Computed values

In2CrF4 in I4/mmm; r2SCAN meta-GGA; magnetic moment per atom: 0.53 Bohr magnetons per atom
NiPdPtFe in Pmmm, biaxial ε<sub>∥</sub> = +1%, (001) plane; DFT (PBE); magnetic moment per atom: 1.17 Bohr magnetons per atom
VNiSi in F-43m; r2SCAN meta-GGA; magnetic moment per atom: 0.33 Bohr magnetons per atom
Pd<sub>2</sub>Mn in Pnma, +1.5% [001] uniaxial strain; DFT (PBEsol); magnetic moment per atom: 0.00 Bohr magnetons per atom
FeLuO<sub>3</sub> in Cc; r2SCAN meta-GGA; magnetic moment per atom: 0.00 Bohr magnetons per atom; vs measured: FeLuO3 (orthoferrite, Pnma): saturation moment per atom 0.0108 μB (in a saturating field, weak ferromagnetic moment of canted antiferromagnet)
Mn<sub>5</sub>NaF<sub>12</sub> in Cmmm; PBE+U; magnetic moment per atom: 1.33 Bohr magnetons per atom
HgFeAl4O8 in F-43m; DFT (PBEsol); magnetic moment per atom: 0.29 Bohr magnetons per atom
vanadium dioxide in I4/mmm, biaxial ε<sub>∥</sub> = +1%, (100) plane; r2SCAN meta-GGA; magnetic moment per atom: 0.33 Bohr magnetons per atom
H<sub>4</sub>CoO<sub>2</sub>BrCl in Cm, ferromagnetically ordered; DFT (PBE); magnetic moment per atom: 0.33 Bohr magnetons per atom
Sr2FeSb2O8 in C2/m; r2SCAN meta-GGA; magnetic moment per atom: 0.00 Bohr magnetons per atom
VTi<sub>3</sub>O<sub>8</sub> in Cm, biaxial ε<sub>∥</sub> = -3%, (001) plane; r2SCAN meta-GGA; magnetic moment per atom: 0.08 Bohr magnetons per atom
Mn<sub>2</sub>Sr<sub>2</sub>O<sub>5</sub> in P4/mmm, optimized from a Cmmm geometry; DFT (PBEsol) (remark: not the ground state); magnetic moment per atom: 0.77 Bohr magnetons per atom
Co<sub>3</sub>Cu in P-6m2; DFT (PBE); magnetic moment per atom: 1.25 Bohr magnetons per atom
cadmium ferrite in I4<sub>1</sub>/amd; AM05; magnetic moment per atom: 0.00 Bohr magnetons per atom
Ni<sub>3</sub>CdO<sub>4</sub> in Pm-3m; r2SCAN meta-GGA (remark: doubtful); magnetic moment per atom: 0.75 Bohr magnetons per atom
Al<sub>2</sub>CoIr in P4/mmm; DFT (PBE); magnetic moment per atom: 0.06 Bohr magnetons per atom
SRO in Pnma, +4.5% shear, axes [010] and [001]; DFT (PBEsol); magnetic moment per atom: 0.38 Bohr magnetons per atom; vs measured: unstrained SrRuO3 (Pnma): saturation moment per atom 0.32 μB
ReCo<sub>3</sub>Sr<sub>4</sub>O<sub>12</sub> in P4/mmm; r2SCAN meta-GGA; magnetic moment per atom: 0.11 Bohr magnetons per atom
Al<sub>2</sub>CoNi in P4/mmm, at the lattice parameters of RuCoAl<sub>2</sub>; DFT (PBEsol); magnetic moment per atom: 0.13 Bohr magnetons per atom
Bi<sub>2</sub>CrS<sub>2</sub>Te<sub>2</sub>, ultrathin sheet; DFT (PBEsol); magnetic moment per atom: 0.57 Bohr magnetons per atom
CoLi<sub>6</sub>Cl<sub>8</sub> in Fm-3m, biaxial ε<sub>∥</sub> = -0.8%, (111) plane; DFT-LDA; magnetic moment per atom: 0.20 Bohr magnetons per atom
NiCo<sub>5</sub>Ru<sub>2</sub> in P4/mmm; DFT (PBE); magnetic moment per atom: 0.80 Bohr magnetons per atom
rock-salt neodymium monosulfide, +1.2% [001] uniaxial strain; HSE06 hybrid DFT; magnetic moment per atom: 1.55 Bohr magnetons per atom
CrPCl, sheet, +3% uniaxial strain in its plane, at right angles to a shortest lattice vector, other dimensions held; HSEsol; magnetic moment per atom: 0.67 Bohr magnetons per atom
MnLiOF<sub>2</sub> in C2/c; r2SCAN meta-GGA; magnetic moment per atom: 0.80 Bohr magnetons per atom
Ni<sub>3</sub>Co<sub>3</sub>FeMn in P-4m2, external pressure of 12 GPa; DFT-LDA; magnetic moment per atom: 1.11 Bohr magnetons per atom
CoNi3 in R-3m; DFT-LDA; magnetic moment per atom: 0.83 Bohr magnetons per atom; vs measured: CoNi3 (Fm-3m): saturation moment per atom 0.9 μB (extrapolated to 0 K and infinite field, magnetic induction)
PtCrS<sub>4</sub> in P2/m; r2SCAN meta-GGA; magnetic moment per atom: 0.43 Bohr magnetons per atom
LaBiFe2O6 in R3; RPBE; magnetic moment per atom: 0.00 Bohr magnetons per atom
nickel(II) bromide in P-3m1; LDA (VWN); magnetic moment per atom: 0.66 Bohr magnetons per atom
Ni<sub>3</sub>Ir in R-3m; DFT (PBE); magnetic moment per atom: 0.57 Bohr magnetons per atom
AuMn in Pm-3m, -0.5% [001] uniaxial strain; r2SCAN meta-GGA; magnetic moment per atom: 0.00 Bohr magnetons per atom